{"formula": "RhCp(C2H4)2/H2O thermal ALD process for Rh on Rh(111)", "case": "doses: 10 Pa for 2 s then 100 Pa for 10 s, with 5 s purges", "xc": "a mean-field microkinetic model on optB88-vdW//rev-vdW-DF2 (worse than guessing on published processes)", "remark": "this model missed its lab check; the model has no sink for the precursor's carbon, so any that stays limits growth; self-limited growth", "net Rh gain per ALD cycle at a substrate temperature of 400 °C [atoms/nm²]": 2.6}